Computed values

DFT (r2SCAN) predicts that BaMg2PdZn (space group P4/mmm) has a R(450 nm) of 52 %, a R(550 nm) of 44 %, a R(633 nm) of 42 % and a R(650 nm) of 42 %.

DFT (r2SCAN) predicts that Ba5Hf2N6 (space group P-1) has a mean atomic volume of 22 Å^3/atom.

DFT (r2SCAN) predicts that Pd5Au6Bi (space group Immm) has a calculated E_g of 0.0 eV.

DFT (r2SCAN) gives Ti4NbIn3 (space group I4/mmm) a plasma frequency of 1.96 eV, a root-mean-square Fermi velocity of 2.37 ×10⁵ m/s, a product of electrical resistivity ρ and carrier mean free path λ of 31.3 ×10⁻¹⁶ Ω m², a minimum unscreened plasma frequency of 1.48 eV, a highest plasma frequency ω_p in any direction of 2.15 eV and a ρ × λ (best axis) of 26.1 ×10⁻¹⁶ Ω m².

DFT (r2SCAN) predicts that W2NiIr9 (space group P4/mmm) has an avg. Bader charge (W) of 1.38 e, an avg. Bader charge (Ni) of 0.39 e and an avg. Bader charge (Ir) of -0.35 e.

DFT (r2SCAN) gives ScZr (space group C2/m) a lightness in the CIE L*a*b* color space of 81, a colour parameter a* of 0.00, a CIELAB yellow-blue coordinate b* of 0.00 and a CIELAB chroma C* of 0.00.

r²SCAN+U gives MnRhTeO6 (space group P-31c) an avg. Bader charge (Mn) of 1.73 e, an avg. Bader charge (Rh) of 1.58 e, an avg. Bader charge (Te) of 3.35 e and an avg. Bader charge (O) of -1.11 e.

r²SCAN+rVV10 shifted to the HSE06 gap predicts that NiC6N2H4Br2 (space group Pmc2_1) has an E_onset (direct absorption, α = 1/μm) of 3.19 eV, a calculated energy difference ΔE (absorption onset minus band gap) of 0.43 eV, an E_onset (direct absorption, α = 10/μm) of 3.74 eV, a direct absorption coefficient at 589 nm of 0.00 per μm and an ideal solar cell efficiency η (thickness L = 0.5 μm, direct absorption) of 2.2 %.

r²SCAN+rVV10 gives BaSnS2 (space group Pnma) an E_form of -1.5 eV per atom.

DFT (r2SCAN) gives PuNi4Au (space group F-43m) a magnetic polarization J of 0.45 T and a spin polarization of the density of states at the Fermi level of 64 %.

DFT (r2SCAN) gives Ca2PdPt4Ge3 (space group P-4m2) a Bader volume averaged over Ca sites of 13.1 Å3, a Bader volume averaged over Pd sites of 18.3 Å3, a Bader volume averaged over Pt sites of 23.0 Å3 and a Bader volume averaged over Ge sites of 16.1 Å3.

DFT (r2SCAN) predicts that Gd2Pt3InGa4 (space group Cmc2_1) has a magnetic moment of 0.0 μB per atom.

DFT (r2SCAN) predicts that Ag8InGa2 (space group C2/m) has a per-atom electron population of the occupied Ga(4s) states of 1.4, a mean energy of the filled gallium 4s states measured from the Fermi level of -6.35 eV, a per-atom electron population of the occupied Ga(4p) states of 2.5 and a mean energy of the filled gallium 4p states measured from the Fermi level of -3.49 eV.

DFT (r2SCAN) gives CaHgSn (space group P63mc) a NN Hg–Sn separation of 2.90 Å and a NN Ca–Hg separation of 3.14 Å.

DFT (r2SCAN) predicts that MnPt3 (space group I4/mmm) has an orbital-resolved DOS at E_F for Mn 3d (eV⁻¹ per Mn atom) of 0.16 and an orbital-resolved DOS at E_F for Pt 5d (eV⁻¹ per Pt atom) of 0.70.

DFT (r2SCAN) gives ErCo2B2 (space group I4/mmm) an electronic density of states at the Fermi level N(E_F) of 0.30 per eV per atom.

DFT (r2SCAN) gives BaAuIn2 (space group Cmcm) a per-atom electron population of the occupied Ba(5p) states of 6.0, a mean energy of the filled barium 5p states measured from the Fermi level of -14.07 eV, a per-atom electron population of the occupied Au(5d) states of 9.6, a mean energy of the filled gold 5d states measured from the Fermi level of -4.89 eV, a per-atom electron population of the occupied In(5s) states of 1.4 and a mean energy of the filled indium 5s states measured from the Fermi level of -5.21 eV.

r²SCAN+rVV10 predicts that LaCeBr4 (space group P2/m) has a magnetic polarization J of 0.11 T and a spin polarization of the density of states at the Fermi level of 25 %.

DFT (r2SCAN) gives Sr2GaSn3 (space group Cm) a mean atomic volume of 30 Å^3/atom.

r²SCAN+rVV10 predicts that Tl3IBr2 (space group P-3m1) has a Bader volume averaged over Tl sites of 33.1 Å3, a Bader volume averaged over I sites of 49.6 Å3 and a Bader volume averaged over Br sites of 39.0 Å3.

r²SCAN+U predicts that Sr3TiV2O9 (space group C2) has a ratio of bulk modulus to shear modulus of 1.55, a v_l of 7.85 km/s, a transverse acoustic velocity of 4.62 km/s, an average speed of sound of 5.12 km/s, a Debye temperature of 673 K and a glass limit of κ_lat of 1.8 W/m-K.

r²SCAN shifted to the HSE06 gap predicts that Mg2InTaO6 (space group R3) has an ordinary index n_o at 589 nm (E ⊥ c) of 1.98 and a refractive index along the c axis at 589 nm of 1.94.

DFT (r2SCAN) predicts that Sc6CBi2 (space group Fm-3m) has a bulk elastic modulus of 75 GPa.

DFT (r2SCAN) gives La2Pt6P (space group C2/m) an ε″ (interband, 0.5 eV) of 57, an ε″ (interband, 0.75 eV) of 45, an ε″ (interband, 1 eV) of 40, an ε″ (interband, 1.25 eV) of 33, an ε″ (interband, 1.5 eV) of 27 and an ε″ (interband, 2 eV) of 20.

r²SCAN+rVV10 shifted to the HSE06 gap predicts that C26H26N2O3S (space group P1) has a static index of refraction (electronic only) of 2.03, an optical permittivity ε_opt of 4.11, a double refraction at long wavelengths of 0.897, a birefringence Δn at 589 nm of 2.760, an E_onset (direct absorption, α = 1/μm) of 2.30 eV and a calculated energy difference ΔE (absorption onset minus band gap) of 0.06 eV.

DFT (r2SCAN) predicts that LiTaTeO6 (space group R3) has an energy above the hull (EAH) of 0.0 meV per atom, a cohesive energy (E_coh) of 5.29 eV per atom, a volumetric mass density of 6.71 g cm⁻³ and a ΔE_f with SOC of -2.074 eV per atom.

DFT (r2SCAN) gives Ba2Al2Si3 (space group C2/m) (remark: metallic, and in good metals electrons carry most of the heat) a ratio of bulk modulus to shear modulus of 1.64, a v_l of 4.87 km/s, a transverse acoustic velocity of 2.83 km/s, an average speed of sound of 3.14 km/s, a Debye temperature of 311 K and a glass limit of κ_lat of 0.65 W/m-K.

DFT (r2SCAN) gives Y4Ta2Ge3C3 (space group C2/c) an orbital-resolved DOS at E_F for Y 4d (eV⁻¹ per Y atom) of 0.44, an orbital-resolved DOS at E_F for Ta 5d (eV⁻¹ per Ta atom) of 0.58, an orbital-resolved DOS at E_F for Ge 4s (eV⁻¹ per Ge atom) of 0.012, an orbital-resolved DOS at E_F for Ge 4p (eV⁻¹ per Ge atom) of 0.15 and an orbital-resolved DOS at E_F for C 2p (eV⁻¹ per C atom) of 0.082.

hybrid DFT (HSE06) gives ScSiSe3 (space group R-3) a calculated E_g of 2.0 eV.

DFT (r2SCAN) gives Hf2Al6Ge (space group C2/m) an unscreened free-carrier plasma energy ħω_p of 4.62 eV, a smallest principal value of unscreened ħω_p of 3.77 eV, a lowest plasmon energy of 16.93 eV, a negative of the ratio of the real to the imaginary part of the permittivity at 633 nm of 0.08, a solar absorptivity of the opaque material of 34 % and a daylight transmittance of a 10 nm film of 13 %.

r²SCAN+U+rVV10 gives NiSnF4 (space group C2) a volumetric mass density of 5.10 g cm⁻³.

DFT (r2SCAN) gives Cr8Fe (space group I4/mmm) a plasma frequency of 1.54 eV, a root-mean-square Fermi velocity of 2.63 ×10⁵ m/s, a product of electrical resistivity ρ and carrier mean free path λ of 76.4 ×10⁻¹⁶ Ω m², a minimum unscreened plasma frequency of 1.43 eV, a highest plasma frequency ω_p in any direction of 1.73 eV and a ρ × λ (best axis) of 48.3 ×10⁻¹⁶ Ω m².